Relaxed structures from a DFT study of an O vacancy near the interface of Al2SiO5 on GaN(0001)

They can include metastable forms and reference structures, such as a clean host or a free molecule. Learned potentials proposed many of the starting structures, and made any amorphous part.

A periodic cell (Al30Ga75H4N75O75Si15, charge +1, net moment 1 μB), relaxed in r2SCAN:
274
Lattice="11.4785 0 0 -0.4415 11.47 0 0.5053 -0.5656 23.5528" pbc="T T T"
N 0.518 1.649 0.006
N 10.289 7.845 0.029
N 7.27 8.647 0.023
N 1.03 10.136 0.043
N 8.111 5.561 0.058
N 9.421 10.868 0.112
Ga 5.437 1.409 0.441
Ga 8.477 0.711 0.521
Ga 7.631 3.731 0.488
Ga 4.539 4.5 0.547
Ga 2.278 2.165 0.645
Ga 10.724 2.989 0.61
Ga 1.453 5.266 0.6
Ga 9.927 5.999 0.587
Ga 6.766 6.851 0.634
Ga 3.685 7.52 0.587
Ga 0.592 8.331 0.638
Ga 5.874 9.856 0.585
Ga 2.851 10.523 0.609
Ga 8.976 9.083 0.733
Ga -0.29 11.39 0.725
N 5.428 1.447 2.424
N 8.499 0.683 2.494
N 7.609 3.738 2.458
N 4.551 4.484 2.497
N 1.472 5.282 2.545
N 9.86 6.036 2.549
N 3.651 7.547 2.546
N 5.873 9.877 2.545
N 2.328 2.189 2.572
N 10.723 2.974 2.564
N 6.758 6.821 2.572
N 0.589 8.327 2.57
N 8.975 9.099 2.642
N 2.792 10.611 2.558
N -0.31 11.381 2.636
Ga 5.865 3.216 3.146
Ga 6.742 0.189 3.171
Ga 3.676 0.926 3.182
Ga 0.563 1.705 3.242
Ga 8.939 2.47 3.15
Ga 2.785 3.985 3.177
Ga 11.176 4.759 3.192
Ga 8.078 5.521 3.161
Ga 4.985 6.277 3.169
Ga 1.907 7.053 3.223
Ga 10.302 7.812 3.229
Ga 7.185 8.603 3.221
Ga 4.113 9.337 3.196
Ga 1.032 10.111 3.237
Ga 9.383 10.902 3.231
N 6.738 0.194 5.13
N 3.658 0.942 5.143
N 8.944 2.476 5.11
N 5.854 3.233 5.102
N 2.772 3.994 5.13
N 11.171 4.766 5.14
N 8.068 5.528 5.119
N 4.969 6.291 5.121
N 0.567 1.707 5.187
N 1.891 7.068 5.163
N 10.29 7.841 5.171
N 7.176 8.606 5.163
N 4.095 9.357 5.152
N 1.013 10.129 5.181
N 9.387 10.906 5.171
Ga 11.596 -0.078 5.829
Ga 8.5 0.705 5.794
Ga 5.415 1.462 5.788
Ga 2.338 2.22 5.813
Ga 10.707 2.985 5.778
Ga 7.619 3.741 5.757
Ga 4.533 4.511 5.768
Ga 1.459 5.278 5.782
Ga 9.841 6.044 5.76
Ga 6.731 6.809 5.761
Ga 3.662 7.574 5.798
Ga 0.581 8.35 5.824
Ga 8.946 9.116 5.794
Ga 5.85 9.883 5.804
Ga 2.778 10.631 5.822
N 8.503 0.71 7.746
N 5.402 1.476 7.739
N 10.705 2.99 7.731
N 7.609 3.741 7.712
N 4.513 4.523 7.719
N 1.458 5.294 7.726
N 9.843 6.061 7.702
N 6.713 6.821 7.708
N 3.651 7.586 7.745
N 8.937 9.129 7.742
N 11.579 -0.075 7.791
N 2.326 2.226 7.786
N 0.586 8.378 7.774
N 5.84 9.897 7.76
N 2.765 10.638 7.787
Ga 11.173 4.779 8.33
Ga 8.057 5.547 8.279
Ga 10.281 7.861 8.335
Ga 6.737 0.218 8.389
Ga 3.661 0.941 8.425
Ga 0.54 1.715 8.395
Ga 8.946 2.487 8.388
Ga 5.83 3.265 8.37
Ga 2.762 4.031 8.41
Ga 4.949 6.297 8.385
Ga 1.894 7.073 8.401
Ga 7.169 8.606 8.365
Ga 4.085 9.351 8.44
Ga 9.357 10.901 8.434
Ga 1.003 10.164 8.47
N 8.065 5.564 10.2
N 6.733 0.254 10.332
N 5.808 3.294 10.323
N 11.179 4.79 10.267
N 4.928 6.285 10.338
N 1.88 7.081 10.344
N 10.295 7.877 10.266
N 7.156 8.6 10.31
N 3.662 0.938 10.399
N 0.519 1.72 10.36
N 8.951 2.509 10.364
N 2.736 4.048 10.391
N 4.082 9.332 10.403
N 9.309 10.909 10.414
N 0.985 10.211 10.481
Ga 9.838 6.088 10.747
Ga 7.596 3.816 10.845
Ga 6.713 6.802 10.84
Ga 2.307 2.232 10.887
Ga 0.563 8.368 10.929
Ga 5.858 9.906 10.945
Ga 5.419 1.502 10.978
Ga 10.716 3.051 10.955
Ga 1.403 5.331 11.021
Ga 8.919 9.068 11.013
Ga 11.486 -0.03 11.06
Ga 8.458 0.75 11.06
Ga 4.5 4.545 11.064
Ga 3.636 7.548 11.095
Ga 2.814 10.618 11.134
H 9.068 8.856 12.522
O 9.788 5.826 12.563
O 6.766 6.37 12.617
O 2.281 2.095 12.745
O 7.561 3.858 12.701
O 0.875 8.311 12.748
O 6.092 10.286 12.678
O 5.489 1.862 12.849
O 11.159 3.228 12.813
O 11.068 0.408 12.931
O 1.091 5.527 12.941
O 3.571 7.085 12.875
O 3.248 10.428 12.925
O 8.361 1.105 13
O 4.166 4.2 12.966
Al 8.235 5.459 13.378
Al 0.629 1.842 13.463
Al 7.12 2.33 13.511
Al 10.958 4.885 13.531
Al 3.884 2.292 13.631
Al 2.17 6.688 13.789
Al 9.552 0.172 14.03
Al 6.335 7.035 14.203
Si 0.536 8.941 14.184
Si 6.45 10.075 14.201
O 8.144 10.085 14.25
Si 2.806 10.861 14.4
O 9.299 4.383 14.459
Si 4.27 4.802 14.5
O 8.13 6.983 14.48
O 1.219 10.382 14.47
O 10.506 8.853 14.643
O 3.56 0.931 14.676
O 5.969 8.62 14.718
O 5.567 5.629 14.912
Al 8.832 8.538 14.947
O 0.844 1.789 15.119
O 1.363 7.746 15.056
O 6.372 -0.264 15.22
O 7.01 2.755 15.178
O 4.056 3.305 15.206
O 2.959 5.582 15.158
O 11.106 5.644 15.374
O 9.883 0.56 15.677
Si 9.742 4.818 15.941
O 3.385 10.272 15.885
Al 0.39 6.927 16.315
Al 0.841 0.826 16.508
Al 5.379 -0.396 16.65
O 8.397 8.764 16.612
Si 6.659 2.513 16.691
O 8.711 5.742 16.698
Al 3.469 2.42 16.762
O 10.212 3.612 16.862
O 5.289 1.608 16.96
O 1.79 3.581 16.976
Al 2.792 5.068 17.042
O 0.517 10.581 17.021
O 2.539 0.966 17.204
Al 9.594 1.1 17.285
O 11.024 8.038 17.305
Al 2.406 10.65 17.434
O 7.85 1.72 17.476
O 1.493 6.234 17.472
O 6.574 3.963 17.593
O 6.059 9.761 17.61
Al 11.709 3.281 17.724
Si 7.33 8.738 17.74
O 11.302 1.546 17.763
O 3.835 6.6 17.841
O 3.96 3.822 17.908
O 6.63 7.081 17.897
Al 7.657 5.412 17.984
Si 0.106 9.342 18.013
O 1.782 9.047 18.281
O 3.96 10.832 18.263
Al 2.317 7.374 18.57
O 9.146 0.12 18.728
Si 5.169 6.914 18.72
Al 5.33 3.805 19.005
Al 7.784 1.346 19.312
O 11.319 4.067 19.281
O 8.695 5.076 19.334
O 10.749 9.804 19.271
Al 5.198 10.1 19.272
O 5.552 5.543 19.538
O 4.783 8.298 19.468
O 9.16 2.474 19.639
O 6.741 -0.043 19.703
Si 9.757 3.976 19.77
O 6.442 2.581 19.869
Al 9.555 10.789 19.996
O 2.029 6.978 20.173
O 4.556 3.345 20.98
O 10.699 0.6 21.117
O 8.165 10.002 21.076
O 1.852 -0.422 21.226
O 1.432 2.532 21.24
O 9.389 7.561 21.198
O 5.445 10.025 21.203
O 7.976 1.084 21.284
O 2.2 4.792 21.331
O 6.416 7.519 21.318
Si 7.247 -0.448 21.368
O 10.107 3.686 21.396
O 11.457 5.956 21.367
O 2.997 8.994 21.419
Al 9.527 1.932 21.524
Si 6.164 3.085 21.462
Al 0.391 4.246 21.505
O 6.877 4.515 21.485
O 4.154 6.614 21.472
O 0.3 8.628 21.469
Al 5.793 5.888 21.601
Si 2.538 6.375 21.557
Al 4.684 8.446 21.58
Al 0.894 0.921 21.681
Al 2.97 3.296 21.715
Al 7.933 8.266 21.706
Si 10.841 7.337 21.81
Si 1.581 9.567 21.826
H 4.047 0.241 22.525
H 8.6 5.011 22.591
H 9.984 10.259 22.651
N 6.31 2.611 23.186
N 7.243 -0.429 23.275
N 9.48 1.912 23.446
N 2.359 6.523 23.365
N 4.13 0.322 23.54
N 3.269 3.36 23.542
N 11.738 4.16 23.489
N 5.543 5.703 23.532
N 4.668 8.696 23.529

A periodic cell (Al30Ga75H4N75O75Si15, charge +2), relaxed in r2SCAN:
274
Lattice="11.4785 0 0 -0.4415 11.47 0 0.5053 -0.5656 23.5528" pbc="T T T"
N 3.628 0.902 0.008
N 0.497 1.628 0.014
N 10.293 7.807 0.016
N 7.28 8.628 0.008
N 1.037 10.119 0.01
N 2.717 3.936 0.082
N 8.098 5.537 0.054
N 9.423 10.844 0.103
Ga 5.42 1.471 0.48
Ga 8.51 0.697 0.551
Ga 7.589 3.733 0.587
Ga 4.528 4.502 0.573
Ga 1.44 5.266 0.639
Ga 9.901 5.979 0.607
Ga 6.732 6.819 0.623
Ga 3.674 7.532 0.56
Ga 0.597 8.315 0.624
Ga 5.876 9.819 0.571
Ga 2.843 10.543 0.599
Ga 2.267 2.162 0.684
Ga 10.739 2.968 0.676
Ga 8.987 9.051 0.73
Ga -0.28 11.361 0.724
N 8.489 0.669 2.5
N 5.423 1.431 2.453
N 7.61 3.735 2.53
N 4.53 4.488 2.535
N 3.635 7.555 2.528
N 5.868 9.875 2.517
N 2.778 10.606 2.549
N 2.311 2.175 2.604
N 10.717 2.96 2.606
N 1.444 5.284 2.577
N 9.843 6.023 2.559
N 6.744 6.81 2.565
N 0.577 8.32 2.558
N 8.968 9.084 2.634
N -0.319 11.366 2.633
Ga 6.731 0.178 3.185
Ga 3.664 0.914 3.197
Ga 8.93 2.459 3.187
Ga 5.845 3.217 3.17
Ga 2.768 3.983 3.193
Ga 11.159 4.754 3.224
Ga 8.064 5.522 3.19
Ga 4.964 6.278 3.171
Ga 1.896 7.054 3.228
Ga 10.296 7.799 3.232
Ga 7.176 8.589 3.212
Ga 4.098 9.334 3.187
Ga 1.023 10.098 3.238
Ga 9.378 10.882 3.235
Ga 0.554 1.684 3.27
N 6.724 0.181 5.136
N 8.93 2.46 5.135
N 5.836 3.223 5.123
N 2.749 3.983 5.147
N 8.053 5.523 5.139
N 4.95 6.287 5.123
N 4.08 9.351 5.144
N 3.64 0.929 5.154
N 0.547 1.69 5.207
N 11.148 4.754 5.164
N 1.875 7.061 5.168
N 10.278 7.827 5.172
N 7.16 8.597 5.154
N 0.997 10.117 5.181
N 9.373 10.892 5.172
Ga 11.581 -0.096 5.841
Ga 8.486 0.689 5.804
Ga 5.396 1.45 5.793
Ga 2.318 2.207 5.822
Ga 10.691 2.97 5.801
Ga 7.602 3.732 5.77
Ga 4.512 4.506 5.773
Ga 1.44 5.27 5.792
Ga 9.823 6.037 5.779
Ga 6.711 6.8 5.761
Ga 3.645 7.567 5.797
Ga 0.565 8.34 5.83
Ga 8.932 9.101 5.79
Ga 5.833 9.87 5.803
Ga 2.76 10.62 5.826
N 5.376 1.461 7.742
N 7.593 3.731 7.724
N 4.49 4.513 7.726
N 1.431 5.282 7.736
N 9.824 6.05 7.719
N 6.695 6.805 7.704
N 3.632 7.573 7.745
N 8.923 9.111 7.736
N 11.556 -0.094 7.804
N 8.482 0.695 7.753
N 2.295 2.208 7.792
N 10.683 2.973 7.753
N 0.566 8.367 7.78
N 5.817 9.882 7.758
N 2.738 10.627 7.792
Ga 11.148 4.764 8.344
Ga 8.037 5.538 8.29
Ga 10.264 7.849 8.348
Ga 7.154 8.586 8.346
Ga 6.713 0.207 8.379
Ga 3.632 0.932 8.427
Ga 0.513 1.694 8.409
Ga 8.921 2.472 8.398
Ga 5.81 3.252 8.361
Ga 2.735 4.011 8.399
Ga 4.936 6.288 8.382
Ga 1.875 7.061 8.397
Ga 4.055 9.339 8.43
Ga 9.332 10.881 8.433
Ga 0.981 10.147 8.482
N 8.046 5.558 10.215
N 6.701 0.243 10.324
N 5.79 3.275 10.311
N 11.146 4.766 10.288
N 4.923 6.274 10.34
N 1.864 7.065 10.339
N 10.281 7.864 10.282
N 7.141 8.578 10.277
N 3.622 0.937 10.405
N 0.478 1.686 10.386
N 8.918 2.491 10.381
N 2.702 4.017 10.375
N 4.043 9.323 10.394
N 9.273 10.887 10.411
N 0.959 10.192 10.509
Ga 7.568 3.813 10.845
Ga 9.817 6.079 10.766
Ga 2.257 2.215 10.907
Ga 6.7 6.8 10.86
Ga 0.551 8.344 10.946
Ga 5.834 9.878 10.87
Ga 8.428 0.724 11.05
Ga 5.385 1.488 10.96
Ga 10.683 3.024 10.966
Ga 4.471 4.525 11.009
Ga 1.387 5.311 10.991
Ga 8.885 9.048 11.02
Ga 11.439 -0.068 11.068
Ga 3.624 7.534 11.08
Ga 2.793 10.619 11.136
H 9.031 8.853 12.527
O 9.788 5.846 12.597
O 6.118 10.158 12.6
O 7.508 3.889 12.703
O 6.854 6.497 12.663
O 5.444 1.845 12.842
O 2.195 2.072 12.787
O 11.12 3.176 12.849
O 0.913 8.261 12.775
O 4.127 4.194 12.881
O 1.088 5.499 12.901
O 3.566 7.09 12.861
O 3.27 10.579 12.933
O 10.957 0.343 12.975
O 8.318 1.087 13.012
Al 8.223 5.492 13.407
Al 0.543 1.757 13.499
Al 7.081 2.33 13.47
Al 10.977 4.857 13.491
Al 3.841 2.294 13.594
Al 2.133 6.706 13.73
Al 9.438 0.133 14.07
Si 6.391 10.04 14.134
Si 0.529 8.898 14.209
Al 6.348 7.067 14.277
O 8.095 10.036 14.258
O 9.268 4.381 14.441
Si 4.274 4.821 14.394
Si 2.792 10.903 14.419
O 1.243 10.325 14.483
O 10.486 8.848 14.625
O 3.409 1.012 14.746
O 8.12 6.98 14.66
O 5.581 5.604 14.829
O 5.909 8.642 14.767
O 6.313 -0.194 15.021
O 7.14 2.7 15.141
O 4.108 3.325 15.108
O 2.968 5.583 15.074
O 1.308 7.671 15.07
Al 8.837 8.541 15.081
O 0.471 1.485 15.172
O 11.254 5.395 15.385
Si 9.831 4.66 15.897
O 3.448 10.327 15.861
O 9.268 0.334 15.994
Al 0.39 6.8 16.337
Al 5.461 -0.234 16.552
Al 0.969 0.739 16.616
Al 3.508 2.388 16.627
Si 6.664 2.564 16.621
O 10.165 3.269 16.677
O 1.845 3.503 16.733
O 8.63 9.168 16.706
O 5.285 1.663 16.82
O 9.116 5.699 16.82
Al 2.846 5.058 16.9
O 0.607 10.512 17.058
Si 8.136 10.62 17.067
O 2.633 0.931 17.255
O 11.111 7.973 17.335
O 6.642 4.059 17.39
Al 9.629 1.581 17.453
O 7.737 1.74 17.54
O 1.541 6.134 17.457
O 6.52 10.539 17.484
Al 2.551 10.59 17.465
Al 0.336 3.236 17.553
O 3.968 3.861 17.744
O 3.891 6.64 17.74
O 6.699 6.807 17.729
O 11.42 1.515 17.808
Al 7.801 5.482 17.885
Si 0.205 9.271 18.048
O 4.165 10.828 18.187
O 1.889 8.994 18.295
O 9.295 -0.144 18.405
Si 5.323 6.943 18.518
Al 2.396 7.289 18.535
Al 5.389 4.034 18.726
O 11.308 4.138 18.962
Al 5.51 10.165 19.09
O 9.3 2.373 19.2
O 5.098 8.406 19.163
O 8.647 4.916 19.319
O 10.828 9.758 19.298
Al 7.576 1.769 19.38
Si 9.84 3.904 19.587
O 5.404 5.608 19.553
O 6.195 2.798 19.651
O 7.081 0.119 19.912
Al 9.588 10.746 19.933
O 2.057 6.91 20.142
O 8.209 9.944 21.049
O 5.468 9.997 21.028
O 10.519 0.633 21.083
O 1.67 -0.46 21.199
O 10.212 3.567 21.189
O 9.424 7.451 21.174
O 7.751 2.011 21.273
O 1.402 2.516 21.282
O 2.344 4.696 21.335
O 6.41 7.529 21.305
O 3.008 9.096 21.315
O 4.623 2.629 21.401
O 11.543 5.87 21.377
Si 6.801 10.842 21.415
Si 6.262 2.935 21.527
O 6.715 4.474 21.493
Al 5.738 5.896 21.529
Si 2.546 6.309 21.536
O 4.134 6.707 21.474
O 0.342 8.528 21.453
Al 4.658 8.478 21.549
Al 0.468 4.173 21.604
Al 0.799 0.916 21.695
Al 9.473 2.014 21.691
Al 7.971 8.151 21.7
Al 3.041 3.151 21.799
Si 10.879 7.251 21.801
Si 1.566 9.551 21.786
H 4.074 0.328 22.541
H 8.547 4.962 22.586
H 9.978 10.225 22.642
N 7.273 -0.369 23.169
N 2.347 6.498 23.347
N 6.353 2.666 23.389
N 9.481 1.916 23.529
N 11.713 4.133 23.519
N 5.507 5.717 23.517
N 4.666 8.736 23.485

A periodic cell (Al30Ga75H4N75O75Si15, charge +2), relaxed in r2SCAN:
274
Lattice="11.4785 0 0 -0.4415 11.47 0 0.5053 -0.5656 23.5528" pbc="T T T"
N 3.599 0.911 0.017
N 10.276 7.817 0.028
N 0.995 10.119 0.015
N 0.492 1.639 0.06
N 2.713 3.944 0.096
N 8.085 5.526 0.066
N 7.242 8.589 0.058
N 9.388 10.847 0.073
Ga 8.466 0.68 0.537
Ga 5.398 1.47 0.487
Ga 7.584 3.72 0.581
Ga 4.525 4.498 0.579
Ga 1.43 5.278 0.647
Ga 9.882 5.989 0.614
Ga 6.71 6.804 0.644
Ga 3.649 7.53 0.564
Ga 0.574 8.316 0.637
Ga 5.854 9.817 0.582
Ga 2.81 10.548 0.601
Ga 2.262 2.173 0.705
Ga 10.721 2.974 0.693
Ga 8.953 9.056 0.727
Ga -0.325 11.356 0.722
N 8.47 0.667 2.497
N 5.402 1.434 2.465
N 7.599 3.727 2.528
N 4.519 4.484 2.543
N 3.619 7.551 2.537
N 5.847 9.871 2.533
N 2.297 2.178 2.621
N 10.7 2.962 2.618
N 1.431 5.283 2.586
N 9.829 6.023 2.567
N 6.726 6.796 2.587
N 0.561 8.32 2.571
N 8.951 9.085 2.638
N 2.756 10.607 2.554
N -0.344 11.365 2.634
Ga 6.712 0.176 3.184
Ga 3.65 0.913 3.204
Ga 8.913 2.451 3.189
Ga 5.833 3.213 3.175
Ga 2.757 3.985 3.201
Ga 11.145 4.756 3.229
Ga 8.051 5.514 3.194
Ga 4.947 6.274 3.179
Ga 1.881 7.055 3.234
Ga 10.278 7.801 3.234
Ga 7.159 8.584 3.211
Ga 4.078 9.333 3.189
Ga 1.002 10.1 3.24
Ga 9.355 10.881 3.236
Ga 0.537 1.681 3.27
N 6.713 0.178 5.14
N 8.918 2.455 5.141
N 5.827 3.221 5.13
N 8.044 5.516 5.145
N 4.938 6.282 5.132
N 4.066 9.348 5.149
N 3.629 0.926 5.161
N 0.535 1.686 5.21
N 2.739 3.982 5.155
N 11.139 4.751 5.171
N 1.863 7.059 5.176
N 10.266 7.824 5.177
N 7.149 8.592 5.158
N 0.983 10.116 5.185
N 9.36 10.889 5.176
Ga 11.567 -0.099 5.841
Ga 8.473 0.684 5.806
Ga 5.387 1.447 5.793
Ga 2.306 2.204 5.82
Ga 10.68 2.967 5.799
Ga 7.592 3.728 5.773
Ga 4.503 4.503 5.777
Ga 1.429 5.267 5.794
Ga 9.813 6.034 5.78
Ga 6.702 6.795 5.759
Ga 3.635 7.563 5.798
Ga 0.553 8.338 5.829
Ga 8.92 9.098 5.789
Ga 5.822 9.865 5.799
Ga 2.747 10.617 5.826
N 5.37 1.458 7.744
N 7.587 3.727 7.729
N 4.485 4.508 7.732
N 1.425 5.277 7.74
N 9.818 6.045 7.724
N 6.69 6.798 7.705
N 3.628 7.566 7.746
N 8.918 9.107 7.737
N 11.55 -0.099 7.808
N 8.475 0.689 7.759
N 2.287 2.205 7.792
N 10.677 2.969 7.755
N 0.562 8.362 7.783
N 5.811 9.876 7.758
N 2.731 10.624 7.795
Ga 11.142 4.759 8.342
Ga 8.032 5.535 8.292
Ga 10.26 7.844 8.345
Ga 7.15 8.578 8.34
Ga 6.703 0.2 8.375
Ga 3.625 0.931 8.42
Ga 0.507 1.689 8.405
Ga 8.915 2.469 8.394
Ga 5.806 3.247 8.363
Ga 2.73 4.006 8.397
Ga 4.934 6.284 8.383
Ga 1.872 7.056 8.393
Ga 4.049 9.333 8.422
Ga 9.327 10.874 8.432
Ga 0.975 10.142 8.479
N 8.046 5.554 10.22
N 6.691 0.235 10.325
N 5.79 3.269 10.316
N 11.146 4.759 10.29
N 4.927 6.268 10.345
N 1.869 7.056 10.335
N 10.283 7.858 10.281
N 7.143 8.57 10.271
N 3.617 0.939 10.397
N 0.476 1.681 10.386
N 8.916 2.489 10.377
N 2.702 4.01 10.375
N 4.04 9.315 10.386
N 9.273 10.881 10.416
N 0.96 10.185 10.516
Ga 7.569 3.81 10.844
Ga 9.818 6.074 10.764
Ga 2.253 2.211 10.905
Ga 6.703 6.797 10.868
Ga 0.555 8.332 10.937
Ga 5.831 9.867 10.855
Ga 8.421 0.722 11.028
Ga 5.379 1.483 10.959
Ga 10.681 3.017 10.961
Ga 4.471 4.52 11.005
Ga 1.39 5.304 10.982
Ga 8.884 9.038 11.015
Ga 11.441 -0.072 11.064
Ga 3.627 7.527 11.078
Ga 2.799 10.62 11.116
H 9.037 8.818 12.521
O 9.799 5.84 12.6
O 6.133 10.087 12.589
O 7.519 3.887 12.705
O 6.877 6.502 12.675
O 5.437 1.847 12.846
O 2.19 2.075 12.79
O 0.932 8.215 12.767
O 11.121 3.167 12.85
O 4.127 4.191 12.883
O 1.104 5.48 12.899
O 3.578 7.087 12.863
O 3.348 10.639 12.895
O 10.963 0.347 12.986
O 8.304 1.082 12.986
Al 8.239 5.481 13.41
Al 0.545 1.758 13.511
Al 7.076 2.327 13.463
Al 10.994 4.85 13.477
Al 3.836 2.307 13.593
Al 2.137 6.703 13.719
Al 9.427 0.128 14.02
Si 6.413 10.022 14.121
Si 0.562 8.894 14.185
O 8.117 10.021 14.23
Al 6.373 7.064 14.293
O 9.297 4.36 14.444
Si 4.28 4.826 14.393
O 1.291 10.327 14.371
Si 2.834 10.918 14.375
O 10.521 8.854 14.608
O 8.15 6.967 14.675
O 3.381 1.027 14.751
O 5.589 5.605 14.83
O 5.945 8.639 14.797
O 6.353 -0.185 14.981
O 7.147 2.717 15.132
O 4.118 3.33 15.114
O 2.97 5.574 15.075
O 1.329 7.679 15.073
Al 8.871 8.541 15.053
O 0.463 1.524 15.206
O 11.284 5.39 15.388
O 3.508 10.337 15.803
O 9.259 0.368 15.907
Si 9.879 4.635 15.89
Al 0.417 6.801 16.342
Al 5.533 -0.236 16.528
Al 1.044 0.698 16.559
Al 3.532 2.377 16.632
Si 6.638 2.596 16.604
O 10.244 3.211 16.646
O 8.71 9.193 16.674
O 5.288 1.658 16.789
O 1.859 3.459 16.753
O 9.151 5.633 16.84
Al 2.873 5.044 16.901
O 0.727 10.456 16.853
Si 8.179 10.627 17.029
O 2.657 0.918 17.28
Al 9.531 1.627 17.301
O 6.618 4.077 17.378
O 1.57 6.12 17.447
O 11.162 7.978 17.372
Al 2.646 10.574 17.404
O 7.714 1.774 17.519
O 6.581 10.558 17.455
Al 0.37 3.182 17.581
O 3.927 6.622 17.717
O 6.731 6.809 17.705
O 3.976 3.84 17.758
O 11.435 1.366 17.903
Al 7.804 5.47 17.878
Si 0.328 9.305 17.952
O 4.234 10.832 18.142
O 1.989 8.997 18.212
O 9.34 -0.035 18.291
Si 5.357 6.946 18.501
Al 2.443 7.283 18.511
Al 5.395 4.027 18.752
O 11.32 4.108 18.942
O 9.34 2.358 19.145
O 5.134 8.416 19.116
O 11.094 10.081 19.138
Al 5.545 10.173 19.111
Al 10.789 0.142 19.289
O 8.644 4.888 19.303
Al 7.599 1.72 19.393
O 5.421 5.616 19.541
O 6.227 2.779 19.636
Si 9.847 3.898 19.577
O 7.11 0.075 19.936
O 2.041 6.918 20.098
O 10.707 0.84 20.952
O 5.338 10.041 21.03
O 1.715 -0.426 21.233
O 10.225 3.609 21.175
O 9.36 7.323 21.231
O 7.799 2.049 21.25
O 1.454 2.542 21.302
O 2.334 4.722 21.339
O 6.343 7.527 21.342
O 2.936 9.021 21.341
O 8.031 9.805 21.262
O 4.641 2.704 21.375
O 11.614 5.918 21.412
O 0.249 8.578 21.422
Si 6.291 2.954 21.519
O 6.72 4.498 21.484
Al 5.7 5.895 21.549
Si 2.49 6.343 21.525
O 4.092 6.698 21.471
Si 6.756 10.756 21.456
Al 0.485 4.199 21.627
Al 4.622 8.477 21.575
Al 9.514 2.038 21.688
Al 7.925 8.117 21.735
Al 0.882 0.961 21.767
Al 3.068 3.2 21.812
Si 10.841 7.263 21.812
Si 1.514 9.549 21.792
H 4.049 0.332 22.55
H 8.529 4.975 22.598
H 9.901 10.21 22.607
N 7.202 -0.359 23.22
N 6.349 2.665 23.379
N 2.324 6.509 23.358
N 9.484 1.898 23.517
N 11.699 4.137 23.53
N 5.483 5.709 23.529
N 4.634 8.737 23.504
